Computed values

crystal, symmetry, system, theory, remark, result
C5 Ge1 Si6, #6, "phosphorus substitutional on carbon (PC) (site 5 of 5), 20% P", r²SCAN+rVV10, -, density of states within about 0.4 eV of the Fermi level 0.128 states/eV per atom
In1 Pd1, #221, "aluminum substitutional on palladium (AlPd), 1 in 16", PBEsol, doubtful, substitution energy 1.78 eV
Co1 Cr1 Ru2, #123, "neutral ruthenium-on-chromium antisite (RuCr), 32-atom cell, from the pure elements", PBEsol, -, formation energy 0.46 eV
Cu1 La1 Ni1 Si2, #129, "(100) slab, 6.1 Å film", LDA, -, work function 4.01 eV
Ge2 Mg4 Pd1 Pt1, #187, "(11-20) slab, 8.8 Å film", r2SCAN, -, calculated band gap 0.00 eV
Sc3Ga, -, "(10-10) film, about 11 Å thick, with Ti for the outermost Sc", HSE12s, -, calculated band gap 0.00 eV
barium vanadium trisulfide (BaVS₃), #20, "(110) slab, 5.7 Å film", r2SCAN, -, surface energy 0.29 J/m2
As2 Cd1 Na4, #166, "neutral sodium vacancy defect (VNa) (9-fold site), 28-atom cell", optPBE-vdW, doubtful, net spin moment of the cell 0.257 μB; largest spin moment on one atom 0.029 μB